First-principles data

Na6GeTe (space group Pmmm, No. 47) was studied in PET-OMAD-S (machine-learned potential), where its lowest optical phonon at the zone centre (negative if imaginary) equals -56.81 cm⁻¹.
Within BLYP+D4, cubic perovskite AlLaO3 (biaxially strained by +2.25% in the (001) plane) is found to have a lowest optical phonon at the zone centre (negative if imaginary) of 115.6 cm⁻¹.
Within PET-OMat-S (machine-learned potential), MnBe3 (space group Pm-3m, No. 221) is found to have a lowest optical phonon at the zone centre (negative if imaginary) of 448.5 cm⁻¹.
Al2NiRu (space group P4/mmm, No. 123) (biaxially strained by -1.6% in the (001) plane) was studied in MACE-MPA-0 (machine-learned potential), where its lowest optical phonon at the zone centre (negative if imaginary) equals 157.4 cm⁻¹.
Be3SbBi (space group Pmm2, No. 25) was studied in PET-OMat-S (machine-learned potential), where its lowest optical phonon at the zone centre (negative if imaginary) equals -81.86 cm⁻¹.
Ga2CS (space group P3m1, No. 156) (biaxially strained by +1.2% in the (10-10) plane) was studied in PET-MAD-S 1.6 (machine-learned potential), where its lowest optical phonon at the zone centre (negative if imaginary) equals 108.3 cm⁻¹.
GaInY2N4 (space group R3m, No. 160) was studied in PET-OMat-S+D3(BJ) (machine-learned potential), where its lowest optical phonon at the zone centre (negative if imaginary) equals -52.08 cm⁻¹.
Within DFT-PBE, Ti2N2O (space group Cmc2_1, No. 36) is found to have a lowest optical phonon at the zone centre (negative if imaginary) of 113.6 cm⁻¹.
Within PET-OMAD-S (machine-learned potential), C15 TaBe2 (at a pressure of 3 GPa) is found to have a lowest optical phonon at the zone centre (negative if imaginary) of 164.0 cm⁻¹.
Within MACE-MPA-0 (machine-learned potential), Al7Cu4Ru (space group Pmmm, No. 47) is found to have a lowest optical phonon at the zone centre (negative if imaginary) of -80.23 cm⁻¹.
Within DFT (LDA), Co2Hf (space group Fd-3m, No. 227) (at a pressure of 12 GPa) is found to have a lowest optical phonon at the zone centre (negative if imaginary) of 110.8 cm⁻¹.
Cu2TaNbO6 (space group R3) was studied in MACE-MPA-0 (machine-learned potential), where its lowest optical phonon at the zone centre (negative if imaginary) equals -38.06 cm⁻¹.
Within DFT (r2SCAN), an ultrathin sheet of PtZrS2Se2 is found to have a lowest optical phonon at the zone centre (negative if imaginary) of 69.07 cm⁻¹.
Within MACE-MPA-0 (machine-learned potential), Cu2AgTaTi (space group I4mm, No. 107) is found to have a lowest optical phonon at the zone centre (negative if imaginary) of 72.76 cm⁻¹.
Sn3HfO6 (space group P4/mmm, No. 123) was studied in DFT-PBEsol, where its lowest optical phonon at the zone centre (negative if imaginary) equals -172.2 cm⁻¹.
Si2GeSn (space group R3m) (+0.8% uniaxial strain along [1-100]) was studied in GFN1-xTB (tight binding), where its lowest optical phonon at the zone centre (negative if imaginary) equals 41.43 cm⁻¹.
ordered Zr0.2Ti0.8N (space group I4/m, No. 87) was studied in MACE-MPA-0 (machine-learned potential), where its lowest optical phonon at the zone centre (negative if imaginary) equals 161.1 cm⁻¹.
Within PBE+D3(BJ), SiAsCl (space group Ima2, No. 46) is found to have a lowest optical phonon at the zone centre (negative if imaginary) of -62.49 cm⁻¹.
Within DFT-PBEsol, O3-NaScO2 (space group R-3m) (-1.5% biaxial strain in the (0001) plane) is found to have a lowest optical phonon at the zone centre (negative if imaginary) of 172.2 cm⁻¹, a mean electronic relative permittivity of 3.851, a long-wavelength refractive index (mean over directions) of 1.962 and a birefringence (extraordinary less ordinary index) of -0.275.
Zr2ScLuO7 (space group Imma, No. 74) was studied in MACE-MPA-0 (machine-learned potential), where its lowest optical phonon at the zone centre (negative if imaginary) equals -189.3 cm⁻¹.
hexagonal-diamond Ge (space group P6_3/mmc, No. 194) was studied in AM05, where its lowest optical phonon at the zone centre (negative if imaginary) equals 50.20 cm⁻¹.
hcp Ag was studied in DFT-PBEsol, where its lowest optical phonon at the zone centre (negative if imaginary) equals 72.39 cm⁻¹.
AlCu (space group P4/mmm) (+2.25% biaxial strain in the (001) plane) was studied in PBE+D3, where its lowest optical phonon at the zone centre (negative if imaginary) equals 237.8 cm⁻¹.
Li2SbNbO6 (space group R-3, No. 148) was studied in CHGNet 0.3.0 (machine-learned potential), where its lowest optical phonon at the zone centre (negative if imaginary) equals 110.8 cm⁻¹.